DFT results

compound  case  functional  remark  TS Ni···C distance (bond cleavage) [Å]  Q_ads^TS (Bader, net) [e]  ZPVE correction to the forward barrier height [eV]
the reaction Ni(CH2CHCH2)(Cp)* → Ni(CH2CHCH2)* + (Cp)* on Ni/Si-terminated NiSi(111) precovered with 5.2 Cl per nm²  1.16 nm² cell  rev-vdW-DF2  the saddle has no imaginary mode on a rigid slab; the layer rearranges into a higher form than its reference, and a lower one may exist; the search may have missed a lower arrangement of the layer; DFT didn't follow the whole path  2.42  -0.68  -0.04